First-principles data

## SiHN(CH₃)₂(ads) → N(CH₃)₂(ads) + SiH(ads) on Mo₃Si(110) with Si termination
rev-vdW-DF2 results
remark: this method missed its lab check
activation barrier from the adsorbed reactant: 0.55 eV

## cluster of 4 Cu atoms on Si(100)-(2×1) whose dimers each bear one NH₂ group and one H atom, with the NH₂ groups confined to one side of the row, lowest flat-lying form
r²SCAN+rVV10 results
remark: may include a change of the surface itself; an atom lies within the surface
shortest Cu-Cu distance within the cluster: 2.35 Å
shortest distance to a surface H atom: 1.79 Å
net Hirshfeld spin moment on the cluster: 0.0 μB
adhesion energy against the free cluster frozen in this shape (positive if bound): 5.52 eV

## BN in F-43m, Zn on B's site, charge -1
r²SCAN results
displacement of Zn from the lattice site: 0.00 Å

## gas-phase reaction AlCl3(SMe2) → AlCl3 + Me2S
ωB97M-V//PBE0-D3(BJ) results
remark: this method missed its lab check
bond dissociation enthalpy at 298 K: 121.8 kJ/mol
Gibbs energy of reaction at 298 K and 1 bar: 76 kJ/mol
Gibbs energy of reaction at 500 K and 1 bar: 42 kJ/mol
Gibbs energy of reaction at 700 K and 1 bar: 10 kJ/mol

## Ir(111) surface with a 1/4 ML (2×2) oxygen overlayer in fcc hollow sites, surface Ir atom (bonded to 9 Ir, and to N of the adsorbate; 1.1 Å below the adsorbate-free surface's top heavy atom) beside intact adsorbed NF3, coverage 0.98 per nm²
r²SCAN ΔSCF on r²SCAN+rVV10 geometries results
remark: its lab check passed, but had no case like this; at best metastable, as a reacted form is lower
core-level Ir 4f7/2 binding energy (from the Fermi level, calibrated to one measured line): 60.55 eV
core-level Ir 4f7/2 binding-energy shift (relative to the substrate's own line): -0.26 eV
initial-state part of the Ir 4f7/2 shift (relative to the substrate's own line): -0.38 eV
final-state (screening) part of the Ir 4f7/2 shift (relative to the substrate's own line): 0.12 eV

## wurtzite-structure AlN with 8.33% of its cation sites occupied by Sc, (0001) film at +2% biaxial strain, one quasi-random Al44Sc4N48 cell, single domain
r²SCAN results
remark: not checked against measurements
piezoelectric constant d33,f of a clamped film (along its normal): 7.84 pm/V

## the reaction Co(PF3)2* → Co(PF3)* + PF3* on Al/Co-terminated CoAl(110)
RPBE//rev-vdW-DF2 results
remark: an earlier saddle may be higher; the saddle is mainly another motion than the bond's breaking
activation barrier from the adsorbed reactant: 0.21 eV

## Mg:Hf₀.₅Zr₀.₅O₂ in the non-polar Pbcn phase, with Mg on 3.12% of cation sites and compensating V_O on 1.56% of O sites, stress-free, one quasi-random Zr16Hf15MgO63 cell
r²SCAN+rVV10 results
remark: not checked against measurements
energy relative to the polar Pca21 phase: 100.7 meV per formula unit